a-InZnO (In:Zn = 1:3), O atom (of a hydroxyl; neighbours Zn at 2.00 Å (which has 4 O), Zn at 2.17 Å (4 O), In at 2.33 Å (4 O); H at 0.977 Å; 0.98 Å from the defect) at interstitial H (charge -1; as a hydroxyl; nearest metals Zn at 2.4 Å, Zn at 2.5 Å, Zn at 2.6 Å, Zn at 2.6 Å and Zn at 2.7 Å)
functional: r²SCAN ΔSCF
remark: a learned potential made the glass; it may ionize in a larger cell; metals trap two of the electrons, and in HSE06 such forms are almost never as stable as charge +1; without the cell's charged background, about 0.2 eV higher per unit of positive charge
EB(O 1s) − ⟨EB(O 1s, defect-free film)⟩: 0.85 eV

anatase-structured TiO2–HfO2 ordered as a (001) superlattice, 2 and 2 cation planes in turn, stress-free, space group P21/m, the ideal anatase cell's axes a ≤ b
functional: LDA
remark: the same calculation in PBEsol on the r2SCAN+rVV10 structure missed its lab check
electronic dielectric constant along a: 5.33
high-frequency dielectric constant along b: 5.27
clamped-ion dielectric constant in the c direction: 4.94

reaction of H3O⁺(aq) with the SiCN model cluster Si(NH2)3-CH2SiH3 that hydrolyzes the Si–C bond, 3 further explicit waters, etchant at 1 mol/L, associative path
functional: LC-ωPBE-D3(BJ)/SMD//B3LYP-D4
remark: this method missed its lab check
ΔGPC relative to isolated reactants (T = 25 °C): -165.6 kJ/mol

non-crystalline InGaZnO4, O atom (bonded to 3 In and 1 Zn; 3.54 Å from the defect) at an O vacancy holding one H (charge +1; as H on metal; the missing O was bonded to 1 In, 1 Ga and 1 Zn; nearest metals Zn at 1.9 Å, Ga at 2.0 Å, In at 2.2 Å, Ga at 2.6 Å and Ga at 2.9 Å)
functional: LAK on r²SCAN geometries
remark: such values missed their lab check; a learned potential made the glass
¹⁷O quadrupole coupling constant (C_Q): 2.05 MHz

gas-phase electron-impact dissociative ionization C2HF + e⁻ → H⁺ + C2F + 2e⁻, parent molecule: fluoroacetylene
functional: r²SCAN-D4//ωB97X-D3(BJ)
thermodynamic energy threshold E_thr at 0 K: 19.10 eV

surface reaction RhH(PF3)2_ads → RhH(PF3)_ads + PF3_ads over Rh(111)
functional: optB88-vdW//rev-vdW-DF2
remark: this method puts whole depositions too far uphill; a bond is so stretched that an adsorbate may be little more than its pieces; a ligand is bound by another atom than usual
energy change of the surface reaction, each species adsorbed on its own: -0.16 eV

surface reaction SiHBr3_ads → SiHBr2_ads + Br_ads on single-crystal Mo(110)
functional: RPBE//rev-vdW-DF2
remark: it probably has a faster way to split
TS energy vs. gas-phase reactant: 0.34 eV

bare InN(10-10), reaction Mg(C5H5)2(g) → MgC5H5* + C5H5* (dissociative adsorption; MgC5H5 goes to the N atom and C5H5 to the In atom) at two bonded surface atoms (bare In and bare N), 1.61 nm² cell
functional: HSE06-D3(BJ)//r²SCAN+rVV10
remark: not checked against measurements
overall reaction energy, from the separated reactants to the product: -2.91 eV

zinc-blende GaAs (F-43m), Sb incorporated on the Ga sublattice, charge +2, no free-carrier scattering, 1e20 defects/cm³
functional: HSE06 (partly with r²SCAN force constants) + T-matrix and Boltzmann transport
remark: the same calculation in r2SCAN missed its lab check on dopants that give free carriers; the defect's scattering is probably a little low; the change in the bonds probably reaches beyond the atoms calculated; from a small supercell, whose images affect the defect strongly
average phonon-defect scattering rate at 0.5 THz due to force-constant changes only: 0.0045 ns⁻¹
average phonon-defect scattering rate at 1 THz due to force-constant changes only: 0.087 ns⁻¹
average phonon-defect scattering rate at 1.5 THz due to force-constant changes only: 0.57 ns⁻¹
average phonon-defect scattering rate at 2 THz due to force-constant changes only: 7.5 ns⁻¹
average phonon-defect scattering rate at 3 THz due to force-constant changes only: 16 ns⁻¹
average phonon-defect scattering rate at 4 THz due to force-constant changes only: 2.5 ns⁻¹

vapor-phase ligand metathesis of TaBr5 with SiH2Cl2 giving TaBr4Cl and SiH2BrCl
functional: transition-state theory with Eckart tunneling on ωB97M-V//ωB97X-D3(BJ)
remark: not checked against measurements
log10 of the per-collision reaction probability at 100 °C in the high-pressure limit: -14.9
log10 of the per-collision reaction probability at 200 °C in the high-pressure limit: -13.0
log10 of the per-collision reaction probability at 300 °C in the high-pressure limit: -11.7
log10 of the per-collision reaction probability at 400 °C in the high-pressure limit: -10.8

CH2C* → CH2* + C* on Si-terminated tetragonal WSi2(112)
functional: rev-vdW-DF2
remark: this method missed its lab check; the surface itself rearranges; the saddle has no imaginary mode on a rigid slab; the saddle is mainly another motion than the bond's breaking
activation energy (Ea) relative to the adsorbed reactant state: 1.20 eV

the B20 CoSi(001) / one sheet of graphene / B20 CoSi(001) junction, listed from the bottom up, matched at 4:15:4 surface cells, strained by up to 1.5%, each crystal's close-packed rows turned from the last one's by 7° then 7°, taking the sheet's zigzag rows
functional: PBEsol + Landauer transport
remark: the same calculation in r2SCAN missed its lab check on sharp joins of pure metals; an idealized interface; sensitive to the cell, as the crystal has few channels; its magnetic state is unsure; a lower structure may exist
resistance–area product (RA): 772 fΩ m²
mean electron reflectance: 98.4 %
Landauer conductance per unit area: 0.001274 ×10¹⁵ S/m²

YPtIn (P-62m), r2SCAN structure
functional: r²SCAN + SOC + Boltzmann transport with a constant mean free path
remark: the same calculation in r2SCAN missed its lab check; so anisotropic that a polycrystal's value can lie far from the mean
295 K Hall concentration (unsigned, from the mean Hall coefficient): 1.26 ×10²² cm⁻³
295 K Hall mobility per nm of MFP: 2.73 cm² V⁻¹ s⁻¹

bare α-Al2O3(0001), surface O atom (bonded to 5 Al; 2.1 Å below the adsorbate-free surface's top heavy atom; one of 3 alike) beside the adsorbed product of the step SiMe2(NMe2)2 → SiMe2(NMe2)* + NMe2*, coverage 0.73 per nm²
functional: PBEsol ΔSCF on r²SCAN+rVV10 geometries
remark: its lab check passed, but had no case like this; the product may have lower forms
binding energy Eb of the oxygen 1s level with respect to the vacuum level of the surface without adsorbates (calibrated to one measured line): 535.98 eV
O 1s CLS relative to the substrate component: 0.52 eV

Ruddlesden-Popper Ca2HfO4, (001) film at 0% biaxial strain, space group Pbca, the ideal Ruddlesden-Popper cell's axes a ≤ b, single domain at 0 K and fixed strain
functional: LDA
remark: not checked against measurements
mean zero-frequency dielectric permittivity ε(0): 18.3
static dielectric constant perpendicular to the film: 14.1
εa(0): 20.4
static εr along b: 20.4
zero-frequency relative permittivity for E ∥ c: 14.1

Si-doped t-HfO2 (P42/nmc) at 6.25% of cation sites, with dopants filling successive neighbouring cation planes perpendicular to the polar-phase c axis, stress-free, Hf30Si2O64 cell
functional: LDA
remark: the same calculation in r2SCAN+rVV10 missed its lab check; the tetragonal cell is distorted, and is tetragonal only on average; the cell is held, and may deform if free; linear only in small fields
mean static dielectric constant at fixed strain: 40.6
smallest principal component of the clamped static dielectric tensor: 21.8
second-largest principal static permittivity at constant strain: 39.1
largest principal static dielectric constant at fixed strain: 60.8

diamond cubic Si (Fd-3m), Au on Si's site next to Sb on Si's site, net spin 1 μB at charge +1 and 2 μB at charge 0
functional: HISS
remark: the spin is unsure; such values missed their lab check
full width at half maximum of the emission band at 0 K for electron capture at charge +1: 0.12 eV

fcc Cu Σ5 (310)[001] symmetric tilt grain boundary with Zn segregant, substituting for Cu, 4.95 solute atoms per nm²
functional: PBEsol + Landauer transport
remark: the same calculation in r2SCAN missed its lab check on pure metals' clean boundaries; may not be converged
solute contribution to the specific grain boundary resistance: -0.019 fΩ m²
resistance–area product (RA): 0.132 fΩ m²
mean electron reflectance: 13.2 %
Landauer conductance per unit area: 0.9975 ×10¹⁵ S/m²

CoSi2 (Fm-3m), isolated 0.75 nm thick (110) slab, 4 atomic layers
functional: RPBE on rescaled r²SCAN geometries
remark: this method missed its lab check on elements' work functions
workfunction ϕ: 4.83 eV

RuAl (Pm-3m), Au on Al's site, rich limits set by the pure elements or spontaneous vacancies, ignoring other compounds
functional: RPBE on r²SCAN geometries
remark: not checked against measurements
dissolution energy of Au from bulk Au (Ru-rich): 1.39 eV
dissolution energy of Au from bulk Au (Al-rich): 2.66 eV

zinc-blende SiGe, O interstitial neighboring the H interstitial, an ordered alloy, charge 0, spin 1/2, about Cs symmetry, nucleus: O with 1 Si at 1.63 Å and 1 Ge at 1.85 Å, part of the defect, 2.6 Å from the atom with the most spin
functional: r²SCAN on HSE06 geometries
remark: this charge is never the stable one
site spin magnetisation (Voronoi-cell integration): 0.046 electrons

In2O3 (Ia-3) with Ta on 3.12% of the In sites (9.5×10²⁰ cm⁻³), periodic array of neutral dopants, site beside 6 O, at the undoped r2SCAN lattice, site symmetry 2, no spin-orbit coupling
functional: HSE06 on r²SCAN geometries
remark: not checked against measurements; another form is close in energy, and other methods may prefer it
number of free electrons donated by each dopant atom: 2

CH2CHCH adsorbed on Si-terminated Mo5Si3(110)
functional: r²SCAN+rVV10//rev-vdW-DF2
remark: the same calculation in rev-vdW-DF2 missed its lab check
formation energy referenced to gas-phase CH4 and H2: 2.83 eV

amorphous SiO2 film surface with an areal OH density of 4.1/nm², reaction O-H* + Zr(NMe2)4 → O-Zr(NMe2)3* + HNMe2 (Zr(NMe2)4 = tetrakis(dimethylamido)zirconium) at a full inhibitor layer of acetic acid (bound by AcOH + OH* → C2H3O2* + H2O; 3.4 per nm²), less one molecule per cell,, 1.45 nm² cell, gas at 10 Pa
functional: transition-state theory on r²SCAN+rVV10
remark: not checked against measurements; from a constrained structure, not a true saddle; one patch of a glass that a learned potential made; the slab has a lower form; with estimated vibrations
log10(net TOF / s⁻¹) at 150 °C, without competing reactions: 4.1
log10(net TOF / s⁻¹) at 250 °C, without competing reactions: 3.1
log10(net TOF / s⁻¹) at 350 °C, without competing reactions: 1.8